a Si vacancy near the interface of Si2N2O on Si(001) (3.5 Å into the Si from interface 2, at a site bonded to 4 Si) was studied in HSE06 (remark: one site in one model; a nearby site is lower; a lower state of another sort isn't counted; includes a wider rearrangement of the stack; the carrier is trapped on other atoms nearby; not converged with the cell's size; this method missed its lab check), where its spacing of the (q/q−1) and (q+1/q) charge transition levels, U_eff = ε(q/q−1) − ε(q+1/q), at q = -1 equals 0.13 eV. Within rev-vdW-DF2, a MoS₂/WS₂/WS₂ van der Waals heterostructure (bottom/middle/top) in the AbA/CaC/AcA configuration (sites lettered from the bottom, anions in capitals, strained to a common lattice) (remark: not checked against measurements; this method probably binds layers somewhat too strongly) is found to have an interlayer binding energy per van der Waals gap of 22.65 meV/Å². Within rev-vdW-DF2, the reaction SiH3CH3* → SiH2CH3* + H* on Si-terminated MnP-type RhSi(011) (axes b < a < c) precovered with 8.8 CH3 per nm² (1.58 nm² cell) (remark: the layer has a lower arrangement that the search missed; the barrier may be too high, as the path starts above the reactants' lowest state; counts from the reactant's rearranged layer; the top may be too high, as its layer is in a higher form than the reactant's; the search may have missed a lower arrangement of the layer) is found to have a Si-H separation at the saddle point for the dissociating bond of 1.67 Å, an abs(ν_imag) at the TS, rigid slab of 83 cm^-1, a net adsorbate charge at the transition state from Bader analysis of 0.02 e and a ΔE_ZPE‡ for the forward reaction of 0.02 eV. CdTe (F-43m) with P on 1.56% of the Te sites (2.3×10²⁰ cm⁻³) (periodic array of neutral dopants, at the undoped r2SCAN+rVV10 lattice, no spin-orbit coupling) was studied in r²SCAN (remark: the same calculation in HSE06 missed its lab check), where its theoretical doping-induced change in the separation of the host-like conduction and valence band edges equals -0.022 eV. CH₃OH* → CH₂OH* + H* on Ru(0001) at a p-cymene precoverage of 0.6 nm⁻² (1.59 nm² cell, cymene: p-cymene) was studied in harmonic transition-state theory on optB88-vdW//rev-vdW-DF2 (remark: the same calculation in rev-vdW-DF2 missed its lab check on clean surfaces' barriers; any barrier to entering the layer is left out), where its log10 of the reactive uptake coefficient at 300 °C, excluding site blocking by the layer equals -3.8. Within binary-encounter-Bethe (BEB) theory on G0W0 levels//ωB97X-D3(BJ), gaseous CF3COMe (name: 1,1,1-trifluoroacetone) (remark: not checked against measurements) is found to have an ionization rate constant K_iz for Maxwellian electrons at T_e = 2 eV of 5.6e-17 m³/s, an ionization rate constant K_iz for Maxwellian electrons at T_e = 3 eV of 6.9e-16 m³/s, an ionization rate constant K_iz for Maxwellian electrons at T_e = 5 eV of 6.6e-15 m³/s and an ionization rate constant K_iz for Maxwellian electrons at T_e = 10 eV of 4.8e-14 m³/s. Si/Ti-terminated Ti₅Si₃(0001) with adsorbed SiCl₂N(CH₃)₂ was studied in r2SCAN+rVV10//rev-vdW-DF2 (remark: the same calculation in rev-vdW-DF2 missed its lab check; run without spin, with rev-vdW-DF2's change with spin added; the program warned about an electronic state), where its formation energy relative to CH₄(g), NH₃(g), SiH₄(g), HCl(g) and H₂(g) equals -3.32 eV. Within r2SCAN+rVV10, a shorted capacitor of wurtzite Zn0.67Mg0.33O (0001) between C-ended TaC(111) electrodes (8 cation planes thick, ordered alloy with zigzag chains of the rarer cation, rock-salt TaC strained to fit the film, abrupt single-domain model, at the interface that the polarization points away from) (remark: not checked against measurements) is found to have a distance along the interface normal from the film's last cations to the 1st electrode layer of 2.03 Å, a buckling of the first electrode layer of 0.00 Å, a Bader charge summed over the near half of the electrode, per interface area of 2.11 e/nm², a ⟨q_Bader⟩ of the film's outermost O atoms of -1.25 e and a maximum protrusion of film oxygen beyond the film's outermost cations of 0.52 Å. An In atom (neighbours O at 2.11, 2.11, 2.11, 2.16 and 2.17 Å; nearest metal In at 3.06 Å; 4.85 Å from the defect) at an O vacancy with one H 2.0 Å away (charge 0; as H on metal; the missing O was bonded to 2 In and 2 Zn; the metals nearest to the vacant site are In at 2.1 Å, In at 2.2 Å, Zn at 2.2 Å, Zn at 2.4 Å and Zn at 3.4 Å) in amorphous mixed oxide of indium, gallium and zinc in the atomic proportions 2:1:1 was studied in LAK on r2SCAN geometries (remark: a learned potential made the glass; it may ionize in a larger cell; this form is never the stable one in HSE06), where its spin-up minus spin-down s-electron count in the atomic PAW sphere equals 0.003 electrons, its p component of the local spin magnetization in the PAW sphere equals 0.001 electrons and its d-projected spin population within the atomic PAW sphere equals 0.000 electrons. Within HSE06 on r2SCAN+rVV10 geometries, AlN in the NaCl (B1) structure containing 12.5% indium and 12.5% gadolinium on the metal sites (stress-free, one quasi-random Al36In6Gd6N48 cell) (remark: not checked against measurements; 4f levels left out) is found to have an E_VBM − E_VBM(wurtzite), aligned at the anions of 0.59 eV and a CBM offset from the wurtzite phase with alignment at the anions of 0.42 eV. The (V_{B}–Si_{As}) defect complex in c-boron arsenide (in its lowest form at each charge) was studied in HSE06 (remark: not checked against measurements), where its relaxation volume for q = -1, E_F at the VBM equals -3.5 Å3, its ΔV_rel (q = -1, E_F = E_C) equals -2.4 Å3, its minimum dE_f/dε over defect orientations for biaxial tensile strain in the (001) plane, q = -1, E_F at the VBM equals 11 meV/%, its largest (most positive) strain derivative of the formation energy among defect orientations, (001) biaxial tension, charge state -1, Fermi level at the valence band maximum equals 122 meV/%, its rate of change of the formation energy with uniaxial-stress tensile strain along [110], q = -1, Fermi energy at the valence band edge, lowest value over orientations equals -41 meV/% and its formation energy change per unit tensile strain under [110] uniaxial stress, highest value over orientations, q = -1, E_F at the valence band maximum equals 80 meV/%. Within LAK on r2SCAN geometries, a Zn atom (with a share of the trapped electrons; neighbours O at 1.97, 2.00 and 2.00 Å; nearest metal Zn at 2.35 Å; 4.81 Å from the defect) at interstitial H (charge -1; as a hydroxyl; nearest metals Zn at 2.4 Å, Zn at 2.5 Å, Zn at 2.6 Å, Zn at 2.6 Å and Zn at 2.8 Å) in a-Ga-Zn-O (cation ratio Ga:Zn = 1:5) (remark: such values missed their lab check; a learned potential made the glass; it may ionize in a larger cell; metals trap two of the electrons, and in HSE06 such forms are almost never as stable as charge +1; includes a lasting rearrangement of the glass) is found to have a ⁶⁷Zn quadrupole coupling C_Q (eQV_zz/h) of 5.7 MHz and an asymmetry parameter of the nuclear quadrupole interaction of 0.52. Within r²SCAN, the recoil ejection of Cl from the surface of aminated monoclinic HfO2(001), with 3.8 bridging NH2 and 3.8 bridging OH per nm², then modified (added HCl: 5.7 per nm²) (kick along the outward normal to the Cl atom, which has no covalent bonds to the surface and lies 0.08 Å below the highest atom, 1.06 nm² cell at 0 K) is found to have a Cl-H distance at its nearest contact with the surface (before the kick) of 1.88 Å and a QTAIM charge of the kicked Cl atom prior to the kick of -0.78 e. Within LC-ωPBE-D3(BJ)/SMD//B3LYP-D4, the aqueous reaction with reactants HOCl and Si(SiH₃)₄ and products HCl and Si(SiH₃)₃(OSiH₃) (undissociated molecules at 1 mol/L in pure water, no explicit solvent) (remark: checked against only a few measurements) is found to have a ΔG_rxn at 25 °C of -373.0 kJ mol⁻¹. rock salt Zn0.67Mg0.33O with Al on 8.33% of the cation sites and compensating vacancies on 4.17% of the cation sites (stress-free, one quasi-random Zn26Mg16Al4O48 cell) was studied in HSE06 on r2SCAN+rVV10 geometries (remark: this method missed its lab check), where its theoretical band-gap energy (counting any defect levels) equals 3.76 eV. A C atom (bonded to O and 2 C; one of 6 alike) of intact adsorbed In(acac)3 on α-Al₂O₃ (0001) (hydroxylated, bridging OH: 15.3 nm⁻²) (coverage 0.73 per nm²) was studied in r2SCAN on r2SCAN+rVV10 geometries, where its ground-state partial charge on C from Bader analysis equals 0.77 e and its CLS_max − CLS_min for C 1s over like atoms (initial state) equals 0.15 eV. Within PBEsol ΔSCF on r2SCAN+rVV10 geometries, a C atom (bonded to 3 H and Si; one of 3 alike) of intact adsorbed SiMe3(NMe2) on Si-terminated bare CoSi₂(111) surface (outermost trilayer Si-Co-Si) (coverage 0.91 per nm²) (remark: not checked against measurements; the hole is probably overscreened in this small cell) is found to have a core-level C 1s binding-energy shift (relative to C bonded to 3 H and Si in gaseous SiMe3(NMe2), after adding the adsorbate-free surface's work function) of -0.14 eV. The (Fᵢ–Al_{Si}) defect complex in 4H-silicon carbide (4H polytype, charge -1, spin 1/2, on the hexagonal site of Si, about C1 symmetry, nucleus: Si with 1 F at 1.83 Å and 4 C at 1.90 to 1.93 Å, 1.9 Å from the atom with the most spin) was studied in HSE06 (remark: this charge is never the stable one; the isotropic part lacks core polarization), where its smallest-magnitude principal value of the ²⁹Si hyperfine tensor equals 19.9 MHz, its intermediate-magnitude principal value of the ²⁹Si hyperfine tensor equals 20.8 MHz and its silicon-29 hyperfine interaction along the principal axis of strongest coupling equals 22.8 MHz. Within harmonic transition-state theory on RPBE//rev-vdW-DF2, AlFI₂(a) → AlFI(a) + I(a) on the Al-terminated (101̄1) face of Ni₂Al₃ is found to have a log10 of the forward rate constant in s⁻¹ at 200 °C of 8.7, a log10 of the forward rate constant in s⁻¹ at 300 °C of 9.3, a log10 of the forward rate constant in s⁻¹ at 400 °C of 9.7, a 300 °C reverse rate constant per site at unit coverages, log10(k/s⁻¹) of 7.3 and a log10 of the reactive sticking coefficient at 300 °C of 0.0. Within r2SCAN on HSE06 geometries, the (Mg_{B}–Be_{B}) defect complex in boron nitride (BN) (#216) (charge -1, spin 1/2, about Cs symmetry, nucleus: B with 4 N at 1.49 to 1.58 Å, 1.49 Å from the atom with the most spin, mean of 2 alike) (remark: in a test radical the isotropic part was over 25% off the all-electron value) is found to have a ¹¹B isotropic HFCC of -21.0 MHz and a dipolar hyperfine coupling T of ¹¹B (A∥ = a_iso + 2T) of 1.92 MHz. Al on Ge's site next to F on O's site in α-quartz GeO2 (P3121) (charge +1, spin 1/2, about C1 symmetry, nucleus: O with 1 Al at 1.68 Å and 1 Ge at 1.73 Å, 2.77 Å from the atom with the most spin) was studied in PBEsol on HSE06 geometries (remark: HSE06, which gave the structure, may spread the hole too far), where its ¹⁷O A_iso equals -3.42 MHz, its uniaxial hyperfine constant b of the oxygen-17 nucleus (A∥ = a + 2b) equals -19.2 MHz, its ¹⁷O quadrupole coupling constant equals -4.98 MHz and its net spin within the atom's Voronoi cell equals 0.126 electrons. Within PBEsol on HSE06 geometries, the (Mg_{Ga}–In_{Ga}) defect complex in monoclinic gallium oxide (charge +1, spin 1, on the Ga site with 6 O at a mean 2.00 Å and the Ga site with 6 O at a mean 2.00 Å, about C1 symmetry, nucleus: Ga with 4 O at 1.81 to 1.92 Å, 1.92 Å from the atom with the most spin) is found to have a C_Q(⁶⁹Ga) of 24.2 MHz and a net spin within the atom's Voronoi cell of -0.003 electrons. Within rev-vdW-DF2, the dissociation of adsorbed MoO₂Cl into adsorbed MoO₂ and Cl on the O-covered, Si-terminated Mo₃Si(110) surface (8.9 O nm⁻²) (1.35 nm² cell) (remark: the layer has a lower arrangement that the search missed; the surface itself rearranges; the layer rearranges into a higher form than its reference, and a lower one may exist) is found to have a Mo-Cl separation at the saddle point for the dissociating bond of 3.98 Å, an abs(ν_imag) at the TS, rigid slab of 60 cm^-1, a net adsorbate charge at the transition state from Bader analysis of -2.13 e and a ΔE_ZPE‡ for the forward reaction of -0.01 eV. the reaction Mo(PhMe)2(g) + 3 H2(g) → Mo(s) + PhMe(g) + 7/2 C2H4(g) was studied in optB88-vdW//rev-vdW-DF2 (remark: this method missed its lab check, putting depositions too far uphill), where its E_elec(products) − E_elec(reactants) equals -0.15 eV, its free energy change of the reaction at 200 °C, 1 bar of each gas equals -0.90 eV, its free energy change of the reaction at 300 °C, 1 bar of each gas equals -1.13 eV and its free energy change of the reaction at 400 °C, 1 bar of each gas equals -1.35 eV.